Computed values

* gas-phase ligand exchange Ta(N(CH3)2)5 + AlH(CH3)2 → TaH(N(CH3)2)4 + Al(N(CH3)2)(CH3)2: ωB97X-D3(BJ) Ta-N distance (reacting bond in the first reactant) 2.02 Å, Ta-N Mayer bond order (reacting bond in the first reactant) 1.10, Hirshfeld charge on the Ta in the first reactant 0.73 e, Al-H distance (reacting bond in the second reactant) 1.59 Å, Al-H Mayer bond order (reacting bond in the second reactant) 0.94, Hirshfeld charge on the Al in the second reactant 0.55 e
* an intermediate of the gas-phase ligand exchange Ta(N(CH3)2)5 + Al(CH3)3 → Ta(N(CH3)2)4(CH3) + Al(N(CH3)2)(CH3)2, singlet, with both the old and the new bonds: ωB97X-D3(BJ) Ta-N distance (bond that the reaction breaks) 2.31 Å, Ta-N Mayer bond order (bond that the reaction breaks) 0.49, Al-C distance (bond that the reaction breaks) 2.06 Å, Al-C Mayer bond order (bond that the reaction breaks) 0.71, Ta-C distance (bond that the reaction forms) 2.58 Å, Ta-C Mayer bond order (bond that the reaction forms) 0.50
* gas-phase protolysis TaH(NH2)2Cp2 + NH3 → Ta(NH2)3Cp2 + H2: ωB97X-D3(BJ) Ta-N distance (new bond in the first product) 2.05 Å, Ta-N Mayer bond order (new bond in the first product) 1.15, Hirshfeld charge on the Ta in the first product 0.63 e, H-H distance (new bond in the second product) 0.76 Å, H-H Mayer bond order (new bond in the second product) 1.00
* gas-phase protolysis Ta(N(CH3)2)5 + CH3CH(CH3)OH → Ta(CH3CH(CH3)O)(N(CH3)2)4 + HN(CH3)2: ωB97X-D3(BJ) Ta-N distance (reacting bond in the first reactant) 2.02 Å, Ta-N Mayer bond order (reacting bond in the first reactant) 1.10, Hirshfeld charge on the Ta in the first reactant 0.73 e, H-O distance (reacting bond in the second reactant) 0.96 Å, H-O Mayer bond order (reacting bond in the second reactant) 0.98